Relaxed structures from a DFT study of these cases:
- an O vacancy with added 2 H near the interface of orthorhombic Hf0.5Zr0.5O2(100) on amorphous SiO2
- an O vacancy near the interface of orthorhombic Hf0.5Zr0.5O2(100) on amorphous SiO2

They can include metastable forms and reference structures, such as a clean host or a free molecule. Learned potentials proposed many of the starting structures, and made any amorphous part.

A periodic cell (H2Hf25O173Si37Zr25), relaxed in r2SCAN:
262
Lattice="11.3069 0 0 0.0483 11.343 0 0 0 25.8547" pbc="T T T"
O 11.197 10.261 0.002
O 6.742 1.051 0.135
O 2.869 6.003 0.141
O 4.935 7.649 0.205
O 7.262 8.826 0.236
O 9.318 1.866 0.271
O 0.34 6.76 0.292
O 4.881 4.099 0.379
O 2.453 10.919 0.361
Zr 2.437 1.827 0.932
Zr 9.121 4.102 0.923
Hf 1.094 4.955 0.923
Hf 3.56 9.305 1.068
Zr 11.309 8.592 1.151
Hf 5.921 2.763 1.335
Zr 4.649 5.83 1.262
Zr 6.849 10.683 1.253
Hf 10.483 0.593 1.412
Hf 8.239 7.38 1.371
O 8.815 10.716 1.713
O 4.273 1.567 1.751
O 10.928 3.661 1.797
O 6.602 6.176 1.823
O 1.865 8.43 1.873
O 0.961 1.063 2.427
O 7.706 3.298 2.403
O 2.04 3.394 2.416
O 5.347 10.064 2.393
O 9.932 7.901 2.525
O 3.233 5.562 2.645
O 8.906 5.591 2.553
O 4.171 7.9 2.638
O 6.511 1.003 2.723
O 11.053 10.212 2.657
O 0.718 6.091 2.907
O 7.504 8.648 2.943
O 5.307 3.995 2.984
O 3.042 10.688 2.985
O 9.807 1.597 3.089
Zr 4.631 0.494 3.605
Zr 0.282 2.834 3.589
Zr 7.07 5.097 3.625
Zr 2.439 7.3 3.6
Zr 9.281 9.665 3.688
Hf 5.665 8.568 3.942
Hf 1.294 10.842 3.94
Hf 7.973 1.797 4.002
Hf 3.445 4.054 4
Hf 10.321 6.279 3.984
O 3.505 1.961 4.421
O 5.833 6.51 4.434
O 10.343 4.217 4.479
O 1.265 8.759 4.481
O 8.134 11.086 4.511
O 0.527 1.24 4.976
O 7.32 3.536 5.037
O 9.587 8.067 5.031
O 5.078 10.317 5.011
O 2.762 5.787 5.108
O 1.69 3.527 5.211
O 8.483 5.814 5.186
O 3.956 8.06 5.241
O 10.746 10.329 5.232
O 6.201 1.274 5.301
O 6.98 8.794 5.641
O 4.703 4.232 5.685
O 0.192 6.49 5.697
O 2.489 11.054 5.683
O 9.199 1.994 5.76
Zr 2.318 1.778 6.273
Zr 9.13 4.08 6.272
Zr 4.585 6.328 6.272
Zr 0.094 8.585 6.265
Zr 6.872 10.869 6.277
Hf 10.413 0.565 6.496
Hf 5.877 2.862 6.632
Hf 1.39 5.111 6.649
Hf 8.14 7.411 6.566
Hf 3.668 9.655 6.589
O 4.152 1.715 7.146
O 10.967 3.927 7.137
O 6.444 6.218 7.073
O 1.938 8.545 7.118
O 8.696 10.81 7.159
O 0.813 1.124 7.549
O 9.902 7.943 7.637
O 5.412 10.21 7.641
O 7.668 3.394 7.688
O 3.164 5.66 7.685
O 8.795 5.682 7.817
O 4.291 7.966 7.846
O 11.036 10.213 7.814
O 6.521 1.121 7.943
O 2.045 3.4 7.923
O 0.756 6.245 8.323
O 7.519 8.551 8.284
O 3.071 10.807 8.344
O 9.773 1.668 8.407
O 5.26 3.94 8.374
Zr 4.737 0.623 8.944
Zr 6.967 5.232 8.899
Zr 2.518 7.425 8.884
Zr 9.211 9.697 8.886
Zr 0.257 2.965 8.978
H 10.06 1.027 9.075
Hf 1.235 10.805 9.133
Hf 10.218 6.389 9.193
Hf 5.707 8.699 9.277
Hf 7.809 1.973 9.371
Hf 3.491 4.038 9.373
O 1.2 8.762 9.641
O 10.319 4.346 9.739
O 5.726 6.625 9.691
O 8.352 0.019 10.004
O 3.534 1.968 9.959
O 0.639 1.217 10.051
O 9.607 8.138 10.24
O 5.176 10.457 10.248
O 7.255 3.696 10.303
O 2.731 5.821 10.256
O 8.386 5.971 10.417
O 10.712 10.4 10.36
O 3.887 8.212 10.519
O 6.187 1.445 10.597
O 1.625 3.55 10.617
O 7.106 8.981 10.864
O 4.728 4.351 11.035
O 0.028 6.553 11.001
O 2.265 10.85 11.09
Zr 0.12 8.675 11.448
Zr 2.185 1.548 11.502
Zr 9.007 4.224 11.527
Zr 4.447 6.418 11.456
Hf 9.912 0.428 11.662
Zr 6.737 10.974 11.699
Hf 8.213 7.537 11.831
Hf 1.23 5.27 11.854
Hf 6.103 3.108 12.115
O 6.336 6.454 12.246
O 1.82 8.268 12.291
Hf 3.342 9.549 12.353
O 10.866 3.989 12.468
O 0.243 1.465 12.576
O 8.448 11.124 12.637
O 2.999 5.848 12.847
O 9.876 8.093 12.912
O 10.913 10.289 12.933
O 3.438 0.964 12.98
O 6.118 1.312 13.118
O 8.537 5.638 13.108
O 5.178 10.449 13.1
O 4.565 7.878 13.169
O 1.875 3.266 13.253
Si 0.257 2.86 13.372
O 7.262 8.473 13.415
O 4.513 3.412 13.59
Si 6.067 7.444 13.585
Si 4.81 0.585 13.768
O 0.774 5.871 13.764
Si 10.3 9.235 14.023
O 6.904 3.903 14.174
O 2.672 9.888 14.202
Si 2.247 6.139 14.331
Si 3.143 3.516 14.368
Si 7.667 5.348 14.451
O 11.039 2.723 14.844
H 6.137 3.725 14.754
O 6.45 6.416 14.8
O 0.282 8.72 14.836
O 9.173 9.548 15.144
O 2.847 4.89 15.17
O 2.512 7.454 15.208
Si 1.848 8.939 15.2
O 4.808 0.748 15.399
O 2.873 2.385 15.507
O 8.638 5.258 15.72
O 0.442 0.344 15.944
Si 11.109 1.803 16.165
Si 4.139 1.888 16.37
O 9.563 1.581 16.579
O 5.123 3.208 16.553
O 9.657 7.47 16.708
Si 9.231 9.032 16.693
O 1.763 9.557 16.718
Si 9.495 5.888 16.931
O 10.867 5.05 17.111
Si 0.578 10.573 17.142
O 0.597 2.665 17.276
O 7.561 3.091 17.328
O 10.43 9.873 17.397
O 7.789 9.212 17.464
Si 8.757 2.161 17.846
Si 6.114 3.605 17.788
O 3.731 1.44 17.878
Si 11.142 3.806 18.131
O 6.216 5.176 18.195
O 8.786 5.612 18.343
O 0.846 0.059 18.5
O 8.125 0.921 18.649
O 9.799 3.067 18.705
Si 7.08 8.951 18.927
O 5.619 2.763 19.071
Si 7.409 5.843 19.114
O 5.461 9.068 19.186
O 7.338 7.424 19.341
Si 4.3 1.868 19.352
O 0.734 4.278 19.359
O 1.276 6.881 19.666
Si 8.471 0.083 19.982
O 0.588 9.377 19.991
O 7.774 9.998 19.95
Si 0.34 10.959 19.956
O 4.75 0.545 20.137
O 10.089 11.232 20.117
O 3.33 2.679 20.384
Si 1.189 5.423 20.37
O 3.087 8.697 20.413
O 7.5 5.107 20.538
Si 1.542 8.225 20.538
Si 4.69 8.779 20.607
O 2.662 5.123 20.933
O 1.025 0.422 21.126
O 8.012 0.971 21.226
O 5.105 4.374 21.217
O 5.215 7.43 21.344
Si 3.592 3.921 21.431
O 0.195 5.506 21.65
Si 4.713 0.157 21.715
O 5.055 9.924 21.698
Si 6.585 4.627 21.772
O 1.026 7.951 22.057
O 7.207 3.263 22.345
O 3.291 0.442 22.363
Si 7.261 1.662 22.44
Si 1.717 0.653 22.549
O 5.787 1.02 22.557
Si 0.44 6.624 22.804
O 6.471 5.769 22.913
Si 5.454 7.033 22.9
O 3.392 3.676 23.025
O 1.408 2.133 23.13
O 4.063 6.714 23.637
O 10.385 6.758 23.654
O 6.164 8.242 23.733
O 1.257 10.914 23.653
O 8.131 1.363 23.776
O 1.602 6.23 23.838
Si 2.521 2.845 24.115
Si 2.806 6.96 24.659
O 3.322 1.721 24.94
Si 10.19 6.427 25.245
O 2.63 8.483 25.168
Si 5.875 8.68 25.242
Si 1.153 11.093 25.239
Si 7.945 1.883 25.269
O 1.883 3.576 25.467
O 10.69 4.779 25.494
O 7.449 3.388 25.614
O 5.207 10.105 25.629
O 0.602 1.219 25.757
O 8.644 5.881 25.79
O 9.686 7.976 25.829

A periodic cell (H2Hf25O173Si37Zr25, charge +4), relaxed in HSE06:
262
Lattice="11.3069 0 0 0.0483 11.343 0 0 0 25.8547" pbc="T T T"
O 2.841 5.927 0.141
O 11.193 10.18 0.068
O 6.743 0.954 0.205
O 4.938 7.583 0.204
O 7.25 8.753 0.25
O 9.301 1.768 0.286
O 0.306 6.668 0.307
O 2.442 10.843 0.375
O 4.874 4.004 0.464
Zr 2.431 1.732 0.919
Zr 9.117 3.996 0.914
Hf 1.067 4.858 0.897
Hf 3.534 9.197 1.006
Zr 4.631 5.769 1.216
Zr 11.277 8.486 1.158
Zr 6.831 10.578 1.28
Hf 10.461 0.495 1.434
Hf 5.929 2.656 1.378
Hf 8.21 7.282 1.357
O 4.252 1.483 1.802
O 10.912 3.598 1.847
O 8.794 10.627 1.775
O 6.567 6.082 1.873
O 1.837 8.362 1.893
O 5.328 9.999 2.434
O 0.932 0.969 2.479
O 7.711 3.209 2.454
O 2.036 3.292 2.461
O 9.898 7.804 2.522
O 8.884 5.486 2.561
O 4.157 7.824 2.625
O 3.285 5.473 2.66
O 11.016 10.11 2.734
O 6.504 0.908 2.794
O 0.734 6.023 2.921
O 7.485 8.585 2.949
O 9.806 1.518 3.133
O 5.335 3.84 3.086
O 3.013 10.63 3.066
Zr 2.431 7.206 3.542
Zr 4.588 0.402 3.587
Zr 0.279 2.719 3.586
Zr 7.055 4.983 3.612
Zr 9.241 9.56 3.68
Hf 10.305 6.159 3.934
Hf 5.631 8.49 3.924
Hf 7.977 1.707 4.031
Hf 3.455 3.943 3.986
Hf 1.259 10.757 3.976
O 3.517 1.862 4.505
O 10.362 4.118 4.534
O 5.843 6.431 4.472
O 1.282 8.658 4.509
O 8.183 11.006 4.59
O 9.61 7.945 5
O 0.518 1.148 5.057
O 7.341 3.446 5.113
O 2.784 5.699 5.108
O 5.076 10.248 5.053
O 1.696 3.428 5.242
O 8.483 5.701 5.174
O 3.959 7.988 5.257
O 6.248 1.187 5.407
O 10.759 10.205 5.401
O 7.008 8.736 5.619
O 0.192 6.384 5.695
O 9.22 1.913 5.836
O 4.703 4.138 5.75
O 2.473 10.989 5.751
Zr 4.617 6.228 6.207
Zr 0.126 8.403 6.204
Zr 6.873 10.76 6.239
Zr 2.332 1.681 6.267
Zr 9.148 3.981 6.25
Hf 8.163 7.311 6.481
Hf 10.405 0.474 6.588
Hf 1.432 5.021 6.598
Hf 3.669 9.598 6.581
Hf 5.911 2.781 6.676
O 6.461 6.118 7.084
O 4.167 1.642 7.226
O 10.979 3.89 7.21
O 1.914 8.531 7.163
O 8.608 10.783 7.288
O 9.888 7.949 7.609
O 0.816 1.106 7.651
O 3.191 5.6 7.689
O 5.429 10.163 7.71
O 7.701 3.352 7.815
O 8.846 5.627 7.783
O 4.299 7.911 7.832
O 2.065 3.36 7.929
O 6.505 1.122 8.134
O 7.484 8.375 8.214
O 10.862 10.36 8.214
O 0.808 6.232 8.302
O 5.333 3.916 8.441
O 3.08 10.731 8.422
O 9.747 1.68 8.557
Zr 7.01 5.188 8.847
Zr 2.535 7.392 8.826
Zr 0.301 2.907 8.921
Zr 8.999 9.599 8.916
Zr 4.699 0.56 8.96
H 10.012 0.864 8.999
Hf 10.27 6.359 9.085
Hf 5.689 8.612 9.201
Hf 3.532 4.053 9.273
Hf 1.228 10.777 9.279
Hf 7.793 1.971 9.512
O 5.719 6.544 9.672
O 1.312 8.733 9.721
O 10.353 4.31 9.831
O 3.587 1.998 9.908
O 0.556 1.242 10.198
O 2.782 5.81 10.249
O 9.793 8.121 10.161
O 8.54 0.032 10.3
O 8.472 5.993 10.342
O 5.266 10.349 10.411
O 7.28 3.743 10.511
O 3.963 8.159 10.502
O 7.422 9.149 10.535
O 1.683 3.52 10.575
O 6.221 1.358 10.747
O 11.123 10.351 10.932
O 0.07 6.451 11.009
O 4.649 4.317 11.116
O 2.555 11.04 11.121
O 9.144 2.309 11.292
Zr 4.519 6.405 11.441
Zr 2.383 1.644 11.517
Zr 9.088 4.354 11.518
Zr 0.26 8.478 11.507
Hf 10.242 0.661 11.644
Hf 8.356 7.65 11.641
Hf 1.358 5.17 11.732
Zr 6.773 10.857 11.658
O 6.481 6.712 12.067
Hf 5.893 3.126 12.295
O 1.97 8.358 12.332
Hf 3.514 9.583 12.254
O 10.971 4.023 12.502
O 0.536 1.522 12.726
O 3.942 1.558 12.811
O 2.916 6.013 12.815
O 9.828 8.543 12.752
O 8.935 6.028 12.952
O 7.195 8.892 13.034
O 5.19 10.639 13.079
O 7.426 4.157 13.231
O 4.65 7.923 13.157
O 9.509 11.065 13.186
O 6.431 1.369 13.29
O 1.986 3.544 13.296
Si 6.217 7.667 13.417
Si 0.421 2.958 13.458
O 0.73 6.105 13.726
Si 5.004 0.759 13.811
O 4.67 3.86 13.752
Si 9.932 9.687 13.947
O 2.748 10.221 14.002
Si 7.907 5.475 14.131
H 11.235 6.035 14.249
O 0.221 9.511 14.229
Si 2.269 6.435 14.287
Si 3.243 3.831 14.474
O 6.78 6.62 14.529
O 11.073 2.868 14.864
Si 1.727 9.383 14.915
O 2.264 7.833 15
O 2.826 5.23 15.193
O 8.967 9.454 15.189
O 4.762 0.905 15.396
O 2.893 2.618 15.47
O 8.72 5.182 15.477
O 0.174 0.446 15.941
Si 10.958 1.936 16.19
Si 4.085 2.026 16.409
O 9.393 1.847 16.519
O 9.658 7.395 16.55
O 1.591 9.761 16.474
O 5.013 3.346 16.622
Si 9.144 8.924 16.723
Si 9.39 5.832 16.837
O 10.757 5.029 17.118
Si 0.407 10.659 17.11
O 0.506 2.687 17.318
O 10.343 9.815 17.338
O 7.439 3.215 17.428
O 7.732 9.032 17.512
O 3.616 1.5 17.856
Si 8.642 2.274 17.888
Si 5.981 3.696 17.882
Si 11.066 3.828 18.19
O 8.545 5.656 18.16
O 6.028 5.256 18.32
O 0.726 0.052 18.488
O 8.108 0.955 18.621
O 9.711 3.132 18.761
Si 7.021 8.895 18.998
O 5.507 2.756 19.095
Si 7.309 5.859 19.16
O 5.399 8.967 19.186
Si 4.19 1.862 19.362
O 0.713 4.291 19.36
O 7.349 7.414 19.527
O 1.255 6.86 19.676
O 7.665 10.05 19.912
Si 8.41 0.104 19.962
O 0.532 9.342 19.952
Si 0.262 10.916 19.959
O 4.614 0.507 20.097
O 10.014 11.175 20.099
O 3.247 2.663 20.416
Si 1.179 5.412 20.39
O 3.019 8.696 20.433
O 7.48 5.011 20.512
Si 1.483 8.209 20.543
Si 4.62 8.737 20.612
O 2.643 5.108 20.964
O 0.952 0.35 21.144
O 7.989 0.997 21.211
O 5.079 4.312 21.277
O 5.117 7.389 21.361
Si 3.554 3.892 21.459
Si 4.65 0.121 21.677
O 0.165 5.476 21.651
O 5.028 9.898 21.665
Si 6.575 4.578 21.78
O 0.947 7.935 22.057
O 3.239 0.373 22.372
Si 7.211 1.634 22.433
O 7.194 3.237 22.403
O 5.729 1.007 22.486
Si 1.665 0.567 22.556
Si 0.393 6.596 22.796
O 6.48 5.758 22.885
Si 5.429 6.986 22.89
O 3.325 3.623 23.049
O 1.361 2.033 23.176
O 4.07 6.628 23.679
O 10.348 6.677 23.671
O 6.13 8.206 23.723
O 1.219 10.83 23.68
O 8.041 1.275 23.79
O 1.565 6.207 23.83
Si 2.485 2.758 24.116
Si 2.787 6.876 24.643
O 3.303 1.659 24.969
Si 10.162 6.338 25.246
O 2.624 8.397 25.184
Si 5.872 8.62 25.231
Si 7.919 1.782 25.283
Si 1.132 11.013 25.257
O 1.855 3.476 25.493
O 10.663 4.684 25.513
O 7.431 3.282 25.676
O 5.204 10.031 25.672
O 0.588 1.129 25.812
O 8.628 5.782 25.818
O 9.662 7.883 25.846

A periodic cell (H2Hf25O173Si37Zr25, charge +2), relaxed in HSE06:
262
Lattice="11.3069 0 0 0.0483 11.343 0 0 0 25.8547" pbc="T T T"
O 9.685 7.968 0.018
O 11.196 10.25 0.058
O 6.744 1.05 0.184
O 2.875 5.992 0.161
O 4.955 7.639 0.226
O 9.309 1.872 0.298
O 0.335 6.758 0.329
O 7.266 8.83 0.264
O 4.892 4.111 0.431
O 2.449 10.907 0.384
Zr 2.422 1.816 0.947
Zr 9.117 4.103 0.945
Hf 1.089 4.949 0.928
Hf 3.554 9.265 1.023
Zr 11.293 8.579 1.188
Zr 4.644 5.834 1.278
Zr 6.832 10.673 1.275
Hf 10.462 0.585 1.437
Hf 5.921 2.76 1.368
Hf 8.228 7.379 1.397
O 4.244 1.598 1.804
O 8.793 10.725 1.761
O 10.91 3.701 1.858
O 6.583 6.187 1.883
O 1.856 8.444 1.895
O 7.694 3.313 2.445
O 5.324 10.085 2.415
O 0.925 1.08 2.481
O 2.021 3.392 2.456
O 8.887 5.594 2.597
O 4.159 7.905 2.647
O 9.911 7.912 2.56
O 3.228 5.574 2.668
O 11.036 10.211 2.696
O 6.486 1.013 2.754
O 5.302 4.004 3.036
O 0.716 6.133 2.953
O 7.491 8.669 2.969
O 9.797 1.613 3.125
O 3.014 10.741 3.064
Zr 4.591 0.502 3.605
Zr 0.263 2.832 3.606
Zr 7.052 5.097 3.64
Zr 2.423 7.308 3.59
Zr 9.271 9.673 3.704
Hf 5.644 8.575 3.938
Hf 7.954 1.801 4.013
Hf 3.427 4.06 4.01
Hf 10.307 6.284 4.003
Hf 1.254 10.874 3.983
O 3.502 1.972 4.494
O 10.348 4.223 4.545
O 5.835 6.521 4.491
O 1.266 8.78 4.511
O 8.111 11.089 4.526
O 5.073 10.328 5.03
O 0.512 1.272 5.064
O 7.311 3.544 5.076
O 2.762 5.805 5.132
O 9.585 8.074 5.053
O 1.68 3.539 5.246
O 8.476 5.807 5.224
O 6.197 1.28 5.343
O 3.955 8.074 5.259
O 10.72 10.364 5.274
O 4.685 4.256 5.727
O 0.187 6.507 5.73
O 6.971 8.802 5.661
O 9.175 2.006 5.797
O 2.461 11.074 5.75
Zr 0.112 8.601 6.232
Zr 6.865 10.851 6.226
Zr 2.299 1.787 6.28
Zr 9.128 4.071 6.273
Zr 4.576 6.34 6.261
Hf 10.372 0.602 6.604
Hf 5.85 2.876 6.63
Hf 8.118 7.399 6.564
Hf 3.662 9.663 6.598
Hf 1.38 5.122 6.656
O 6.428 6.215 7.126
O 1.944 8.528 7.136
O 4.132 1.748 7.192
O 10.941 3.975 7.219
O 8.689 10.797 7.163
O 9.909 7.928 7.628
O 0.805 1.143 7.66
O 7.628 3.43 7.73
O 3.162 5.656 7.711
O 5.421 10.245 7.658
O 11.082 10.19 7.811
O 1.997 3.393 7.949
O 8.771 5.675 7.854
O 4.288 7.982 7.868
O 6.517 1.171 7.986
O 7.532 8.541 8.317
O 5.279 3.946 8.442
O 0.774 6.257 8.364
O 3.059 10.822 8.389
O 9.745 1.728 8.53
Zr 9.311 9.614 8.796
Zr 4.696 0.655 8.938
Zr 6.935 5.238 8.907
Zr 2.516 7.439 8.875
Zr 0.192 2.886 8.963
H 7.348 11.087 8.985
Hf 10.226 6.364 9.169
Hf 1.221 10.844 9.17
Hf 7.885 2.022 9.264
Hf 3.441 4.062 9.338
Hf 5.707 8.714 9.281
O 5.725 6.627 9.694
O 1.214 8.795 9.658
O 8.003 11.159 9.693
O 10.29 4.31 9.868
O 3.527 1.977 9.981
O 0.558 1.215 10.217
O 9.632 8.115 10.206
O 5.182 10.504 10.24
O 2.758 5.837 10.271
O 8.419 5.988 10.426
O 10.636 10.382 10.353
O 7.434 3.677 10.457
O 3.907 8.216 10.538
O 6.222 1.499 10.643
O 1.624 3.551 10.629
O 7.017 8.99 10.947
O 4.714 4.317 11.045
O 11.315 6.526 11.027
H 9.274 2.219 11.139
O 2.263 10.885 11.149
Zr 0.13 8.618 11.428
Zr 2.232 1.597 11.544
Zr 4.481 6.424 11.452
Zr 9.063 4.391 11.563
Hf 10.282 0.441 11.731
Zr 6.686 10.999 11.686
Hf 8.219 7.609 11.822
Hf 1.287 5.276 11.871
Hf 5.935 3.073 12.148
O 6.406 6.423 12.166
O 8.473 0.046 12.254
O 1.816 8.234 12.269
Hf 3.35 9.501 12.328
O 10.882 3.985 12.524
O 0.401 1.539 12.724
O 3.044 5.857 12.846
O 9.877 8.253 12.853
O 3.513 1.083 12.974
O 8.807 5.88 13.016
O 10.979 10.365 12.989
O 5.147 10.441 13.088
O 6.112 1.286 13.164
O 7.518 3.869 13.217
O 4.635 7.794 13.166
O 1.949 3.377 13.29
Si 0.351 2.955 13.492
O 7.292 8.361 13.514
O 4.591 3.478 13.6
Si 6.123 7.297 13.577
Si 4.802 0.55 13.816
O 0.839 5.856 13.784
Si 10.342 9.277 14.047
Si 7.842 5.214 14.177
O 2.681 9.889 14.155
Si 2.31 6.158 14.343
Si 3.225 3.567 14.422
O 6.514 6.084 14.616
O 0.319 8.702 14.798
O 11.071 2.75 14.921
O 9.204 9.608 15.132
O 2.954 4.946 15.199
O 2.562 7.487 15.19
Si 1.876 8.957 15.191
O 4.754 0.69 15.43
O 2.885 2.39 15.475
O 8.716 5.02 15.501
O 0.356 0.323 15.99
Si 11.068 1.798 16.236
Si 4.101 1.852 16.4
O 9.528 7.374 16.46
O 9.509 1.617 16.599
O 5.061 3.163 16.551
Si 9.21 8.958 16.648
O 1.778 9.584 16.688
Si 9.421 5.791 16.764
O 10.81 5.027 17.084
Si 0.545 10.524 17.161
O 0.553 2.647 17.349
O 7.49 3.078 17.341
O 7.787 9.155 17.433
O 10.454 9.706 17.38
Si 6.034 3.587 17.778
O 3.656 1.411 17.89
Si 8.698 2.181 17.877
O 8.621 5.586 18.127
Si 11.085 3.823 18.153
O 6.089 5.162 18.168
O 0.854 11.341 18.518
O 8.105 0.935 18.692
O 9.732 3.109 18.718
Si 7.073 8.921 18.908
Si 7.326 5.818 19.028
O 5.546 2.744 19.06
O 5.461 9.063 19.189
O 7.309 7.389 19.307
Si 4.237 1.85 19.364
O 0.673 4.325 19.364
O 1.289 6.89 19.7
O 7.791 9.962 19.909
Si 8.457 0.058 19.997
Si 0.319 10.933 19.991
O 4.686 0.531 20.149
O 0.567 9.359 20.054
O 10.075 11.225 20.123
O 3.283 2.663 20.404
O 7.46 5.063 20.44
Si 1.17 5.433 20.392
O 3.087 8.719 20.426
Si 1.554 8.226 20.576
Si 4.691 8.791 20.614
O 2.633 5.096 20.951
O 1.004 0.407 21.154
O 5.081 4.343 21.239
O 7.99 0.884 21.276
Si 3.566 3.9 21.445
O 5.197 7.441 21.357
Si 4.688 0.156 21.727
Si 6.585 4.607 21.715
O 0.181 5.521 21.674
O 5.067 9.932 21.704
O 1.063 7.942 22.101
O 7.229 3.251 22.285
O 3.27 0.411 22.404
Si 7.241 1.655 22.438
Si 1.697 0.625 22.576
O 5.751 1.049 22.551
O 6.502 5.762 22.85
Si 0.448 6.624 22.831
Si 5.473 7.013 22.892
O 3.358 3.652 23.041
O 1.387 2.096 23.18
O 4.098 6.676 23.664
O 10.4 6.761 23.696
O 1.233 10.894 23.691
O 8.086 1.385 23.8
O 6.182 8.209 23.751
O 1.607 6.212 23.867
Si 2.502 2.825 24.135
Si 2.83 6.925 24.658
O 3.308 1.726 24.99
O 2.664 8.451 25.174
Si 5.893 8.664 25.248
Si 7.932 1.887 25.294
Si 10.19 6.427 25.276
Si 1.141 11.082 25.271
O 1.865 3.555 25.5
O 10.679 4.777 25.535
O 5.22 10.085 25.648
O 7.442 3.386 25.67
O 0.593 1.201 25.81
O 8.646 5.879 25.838
